GaN(0001), with three F for every four top Ga atoms, after adsorbing 1.0 HF per nm², 1.05 nm² cell / r2SCAN+rVV10 (remark: the polar slab has an unscreened field) / mean Bader charge of added F bonded to 3 Ga: -0.77 e / average F–Ga distance for added F with 3 bonded Ga neighbours: 2.169 angstrom
AlN(0001) with 6.0 × 10¹⁴ HF/cm² adsorbed on an initial termination of 75% Al–OH and 25% Al–H2O, 1.00 nm^2 surface supercell / r2SCAN+rVV10 (remark: a rebuilt layer, which a real surface needn't reach; the polar slab has an unscreened field; the starting surface has a lower form) / mean Bader charge of added F bonded to 1 Al: -0.89 e / average F–Al distance for added F with 1 bonded Al neighbours: 1.694 angstrom
initially clean Nb(110) after adsorption of 9.8 N atoms per nm², 0.92 nm^2 surface supercell / r2SCAN+rVV10 (remark: a rebuilt layer, which a real surface needn't reach) / mean QTAIM charge of added nitrogen bonded to 6 neighbouring Nb, with at least one such neighbour more than 0.6 Å above it: -1.74 e / mean N–Nb bond distance for added N coordinated to 6 Nb and lying more than 0.6 Å below at least one of them: 2.162 angstrom
bare TiO2-terminated tetragonal SrTiO3(001) after adsorption of 14.9 HF per nm², 1.21 nm^2 surface supercell / r2SCAN+rVV10 (remark: a rebuilt layer, which a real surface needn't reach) / mean Bader charge of added H bonded to 1 O: 0.63 e / average H–O distance for added H with 1 bonded O neighbours: 0.972 angstrom